Simulation summary

VNi₂Si₂ (space group I4/mmm, #139) by r²SCAN+rVV10 → magnetic moment per atom 0.2 μ_B/atom